We ran HSE03 on Hf8NbC6 in C2/m (remark: doubtful: it includes the strain energy of another functional's geometry) and found that its energy of mixing from Hf3C2 and Nb3C2 in the R-3m structure is 7.929 meV/atom.
We ran hybrid DFT (HSE06) on Hf5Nb4C6 in P1 (remark: doubtful: it includes the strain energy of another functional's geometry) and found that its energy of mixing from Hf3C2 and Nb3C2 in the R-3m structure is -13.42 meV/atom.